Computed values

tetragonal Sc₂NiPd (P4/mmm), superlattice with a 4 + 4 repeat by DFT (PBEsol) => E_form -0.7 eV per atom